Formula  Symmetry  System  Method  Remark  Result
gaseous SiF3(NH2)⁺  -  doublet, cation of: aminotrifluorosilane  ωB97X-D3(BJ)  -  zero point energy (ZPE) 0.939 eV; maximum harmonic wavenumber ν̃_max 3510 cm^-1
amorphous Ga-Zn-O with Ga:Zn = 1:1  -  Zn atom (neighbours O at 1.81, 1.90 and 1.90 Å; nearest metal Zn at 2.92 Å; 2.35 Å from the defect) at an O vacancy (charge +2; the missing O was bonded to 1 Ga and 3 Zn; nearest metals Zn at 2.0 Å, Zn at 2.3 Å, Zn at 2.5 Å, Ga at 3.2 Å and Ga at 3.2 Å)  LAK ΔSCF on r2SCAN geometries  not checked against measurements; a learned potential made the glass; includes a lasting rearrangement of the glass; without the cell's charged background, about 0.2 eV higher per unit of positive charge  ΔBE(Zn 2p) relative to the Zn mean in the defect-free film 0.82 eV
cubic Al2Ca  Fd-3m, no. 227  randomly located calcium vacancy defects (V_Ca), 5.9 per 100 lattice sites, or 18% of the Ca sites  r2SCAN on PBEsol geometries  -  density of states at the Fermi level 0.54 states/(eV atom)
single tin atom adsorbed on a suspended SnO monolayer  -  -  r2SCAN+rVV10  not checked against measurements  binding energy of the free neutral atom to the sheet (positive if bound) 1.48 eV
monoclinic (P21/c) ZrO2 with Al on 6.25% of the cation sites, Sc on 6.25% of the cation sites and compensating vacancies on 3.12% of the O sites  -  stress-free, one quasi-random Zr28Al2Sc2O62 cell  LDA  not checked against measurements  shortest lattice parameter of the pseudocubic cell 5.090 Å; intermediate-length cell edge in the pseudocubic setting 5.133 Å; max(a_pc, b_pc, c_pc) 5.217 Å
InGaZnO4 (amorphous, low density, 5.53 g/cm³)  -  O atom (bonded to 2 In, 1 Ga and 1 Zn; 3.98 Å from the defect) at interstitial H (charge +1; as a hydroxyl; nearest metals Ga at 2.3 Å, In at 2.8 Å, In at 2.9 Å, In at 3.2 Å and In at 3.3 Å)  r2SCAN  not checked against measurements; a learned potential made the glass; without the cell's charged background, about 0.2 eV higher per unit of positive charge; with the core hole its sign may differ  initial-state O 1s core-level shift (CLS) from the mean O binding energy in the defect-free film 0.43 eV; initial-state ΔBE(O 1s) vs. the same atom without the defect 0.10 eV
amorphous phase of In-Ga-Zn-O with 2:1:1 cation stoichiometry  -  O atom (bonded to 3 In and 1 Zn at 1.89 to 2.22 Å), defect-free, quenched sample 5  LAK on r2SCAN geometries  such values missed their lab check; a learned potential made the glass  ¹⁷O C_Q 1.50 MHz
amorphous SiO2 with 4.1 OH per nm²  -  reaction O-H* + HfCl4 → O-HfCl3* + HCl at a full inhibitor layer of butylphosphonic acid (bound by BuPO3H2 + OH* → PC4H10O3* + H2O; 3.4 per nm²), 1.45 nm² cell  rev-vdW-DF2//r2SCAN+rVV10  not checked against measurements; one patch of a glass that a learned potential made; the separated products may be too high; the slab has a lower form  E(separated products) − E(separated reactants) 0.14 eV
amorphous Si3N4 with 4.3 NH2 and 4.3 NH per nm²  -  reaction N-H* + Ru(EtCp)(dmpd) → N-Ru(EtCp)* + Hdmpd (Ru(EtCp)(dmpd) = (2,4-dimethylpentadienyl)(ethylcyclopentadienyl)ruthenium) at a full inhibitor layer of acetylacetone (enol) (bound by Hacac + NH2* → C5H7O2* + NH3; 3.4 per nm²), less one molecule per cell,, 1.16 nm² cell, gas at 10 Pa  transition-state theory on HSE06-D3(BJ)//r2SCAN+rVV10  not checked against measurements; a higher saddle may lie on the way; crowded by its periodic images; from a constrained structure, not a true saddle; its edge-sharing tetrahedra may be unusually reactive; one patch of a glass that a learned potential made; the constraint may raise the top; the separated products may be too high; the slab has a lower form; with estimated vibrations  log10 of net reaction events per site per second at 150 °C, disregarding competing reactions -29.8; log10 of net reaction events per site per second at 250 °C, disregarding competing reactions -24.4; log10 of net reaction events per site per second at 350 °C, disregarding competing reactions -20.7
4H-SiC  -  W_C, 4H polytype, hexagonal (h) C site, neutral, W relaxed off the site, like an interstitial beside a vacancy  r2SCAN  -  distance r(W–Si) to the 4th nearest Si (counting atoms neighbouring W or its site before relaxation) 2.64 Å; stretching constant k(W–Si) for the 4th nearest Si among atoms neighboring W or its starting site 1.6 eV/Å²
O-site vacancy in amorphous quaternary In–Ga–Zn–O, In:Ga:Zn = 3:1:1  -  mean over sites, Fermi level at the conduction band minimum, against ½O2  DD-PBE0  a learned potential made the glass; not checked against measurements  E_form, charge state +2 3.36 eV
bare Ru(0001)  -  reaction Ru(acac)2(CO)2 → Ru(acac)(CO)2* + acac* (Ru(acac)2(CO)2 = bis(acetylacetonato)dicarbonylruthenium), 1.57 nm² cell  rev-vdW-DF2//r2SCAN+rVV10  r2SCAN+rVV10 missed its lab check on barriers; a higher saddle may lie on the way; crowded by its periodic images; the adsorbed molecule has a nearly broken bond  activation barrier from the adsorbed state 0.78 eV
amorphous Ga2O3  -  O atom (neighbours Ga at 1.85 Å (which has 4 O), Ga at 1.85 Å (4 O), Ga at 2.25 Å (5 O)), defect-free, quenched sample 1, 1 eV broadening, energy scale calibrated to ZnO's measured peak  LAK with a full core hole on r2SCAN geometries  such values missed their lab check; a learned potential made the glass  O K-edge onset energy (σ = 0.25 Mb) 532.36 eV; center of mass of the O K-edge XAS spectrum between 528 and 548 eV 538.38 eV; X-ray absorption peak energy E_p (O K edge, 1st of 3 peaks) 533.6 eV; O K-edge absorption peak energy (2nd of 3 peaks) 535.9 eV; energy of the 3rd of 3 peaks in the O K-edge XAS spectrum 544.1 eV
the gas-phase protolysis MoH2Cp2 + CH3OH → MoH2(CH3O)Cp + CpH  -  -  ωB97X-D3(BJ)  -  d(Mo–O) of the new bond in the first product 1.83 Å; Mayer bond order (MBO) of the newly formed Mo–O bond in the first product 0.94; partial atomic charge (Hirshfeld) on Mo in product 1 0.45 e; interatomic distance R(H-C) of the newly created bond in the second product 1.11 Å; Mayer bond index for the H-C bond formed in the second product 0.92
antipolar orthorhombic (Pbca) ZrO2 with Gd on 3.12% of the cation sites and Nb on 3.12% of the cation sites  -  stress-free, one quasi-random Zr30GdNbO64 cell  HSE06 on r2SCAN+rVV10 geometries  not checked against measurements  ΔE relative to the polar Pca2_1 phase -7.1 meV per formula unit
gas-phase dissociative electron attachment e⁻ + ZrCl(NMe2)2 → ZrCl(NMe2) + NMe2⁻  -  -  ωB97M-V//ωB97X-D3(BJ)  not checked against measurements; a ground state's spin is unsure  thermochemical threshold at 0 K 3.57 eV
bare TiN(100) vs. a-Al2O3, σ(OH) = 7.2 nm⁻²  -  initial uptake of tricarbonyl(cycloheptatriene)molybdenum with no inhibitor, precursor at 10 Pa  transition-state theory on r2SCAN+rVV10 (no better than guessing on published processes)  this method missed its lab check on sticking probabilities; first steps on ideal surfaces, not a film's selectivity; one patch of a glass that a learned potential made; the slab has a lower form; this approach missed its lab check on selectivity; uptake on TiN(100) may be too high  log10(rate on TiN(100) / rate on Al2O3) at 150 °C 9.6; log10(rate on TiN(100) / rate on Al2O3) at 250 °C 8.9; log10(rate on TiN(100) / rate on Al2O3) at 350 °C 8.4
Lu-doped anatase TiO2 with 2 Lu substituting for Ti and 1 oxygen vacancy per 12 formula units  -  lowest arrangement found, stress-free, space group P1, the ideal anatase cell's axes a ≤ b  LDA  the same calculation in PBEsol on the r2SCAN+rVV10 structure missed its lab check  ε_∞ along a 5.92; b-axis optical permittivity 5.44; ε_∞ along c 5.41
fragmentation of adsorbed SiH3SiH into SiH3 and SiH adspecies on Si-terminated NbSi2(10-12)  -  -  r2SCAN+rVV10//rev-vdW-DF2  not checked against measurements  reaction energy E_rxn, non-interacting separate adsorbates -0.35 eV
an isolated pair of neutral P and Ge atoms  -  lowest electronic state found, positive if the Ge end is positive  scalar-relativistic r2SCAN  -  dipole moment at a separation of 0.5 Å -1.39 D; dipole moment at a separation of 0.6 Å -2.80 D; dipole moment at a separation of 0.7 Å 0.54 D; dipole moment at a separation of 0.8 Å 0.28 D; dipole moment at a separation of 0.9 Å 0.09 D; dipole moment at a separation of 1 Å 0.00 D
O vacancy near the interface between monoclinic HfO2(001) and amorphous SiO2, HfO2 on top  -  0.5 Å into the monoclinic HfO2 from interface 2, at a site bonded to 2 Hf + 1 Si  HSE06  one site in one model  net magnetic moment (spin only) in charge state -1 1 μ_B; shortest Si–Hf separation across the vacancy, charge state -1 2.75 Å; maximum Hirshfeld spin moment on a single atom (Hf), charge state -1 0.42 μ_B
single gas-phase pair of neutral Ga and Hf atoms  -  lowest electronic state found  scalar-relativistic r2SCAN  -  energy spacing of the two most stable electronic configurations identified at an interatomic distance of 0.6 Å 0.65 eV; energy spacing of the two most stable electronic configurations identified at an interatomic distance of 0.7 Å 0.52 eV; energy spacing of the two most stable electronic configurations identified at an interatomic distance of 0.8 Å 0.42 eV; energy spacing of the two most stable electronic configurations identified at an interatomic distance of 0.9 Å 0.31 eV; energy spacing of the two most stable electronic configurations identified at an interatomic distance of 1 Å 0.20 eV; energy spacing of the two most stable electronic configurations identified at an interatomic distance of 1.1 Å 0.43 eV
HfNi2Si2  I4/mmm  -  r2SCAN  not checked against measurements  Ni s-orbital share of the PDOS at E_F 1 %; Ni-p fraction of the projected DOS at the Fermi energy 3 %; Ni d-state weight in the summed PDOS at E_F 48 %
wurtzite GaN  P63mc  Ni on Ga's site  r2SCAN  this charge state isn't settled  nearest-neighbour distance d_NN of Ni (neighbour: N), charge +1 1.90 Å; nickel displacement from the lattice site in the +1 charge state 0.01 Å